Calculated properties

We ran r2SCAN meta-GGA on a configurationally random alloy of Cu2Cd0.75Fe0.25GeSe4 (space group No. 121) and found that its mean nearest neighbour distances (Cd–Se) is 2.65 Å and its mean nearest neighbour distances (Fe–Se) is 2.47 Å.
We ran r2SCAN meta-GGA on a configurationally random alloy of Zn0.875Cd0.125GeP2 (space group No. 122) and found that its mean nearest neighbour distances (Cd–P) is 2.51 Å and its mean nearest neighbour distances (Zn–P) is 2.37 Å.